monocation [Fe(C6H6O7)(H2O)4]⁺ in water solution, octahedral, sextet, ligand bound by 1 alcohol O and 1 carboxyl O, protonated at carboxyl O ×2; ligand, in any protonation state: citrate / B3LYP-D4/C-PCM with no outer waters / bond length from Fe to the ligand's alcohol O: 1.857 Å / distance from the Fe center to the coordinated carboxyl oxygen: 2.009 Å / shortest Fe–OH2 bond length: 2.095 Å / longest Fe–water bond distance: 2.128 Å